Computed values

wurtzite mercury selenide(112̄0) slab, t_film = 10.9 Å by DFT-LDA → ionization potential 5.43 eV [observed: HgSe (F-43m): ionisation energy 5.8 eV (photoelectric threshold)]
AlGa₇P₂As₆ [Cm] by GGA-PBEsol → density 4.834 g/cm³, mean distance to the nearest neighbour 2.407 Å, lattice constant a 13.74 Å, lattice constant b 7.928 Å, lattice constant c 7.931 Å, β of the conventional cell 125.3 °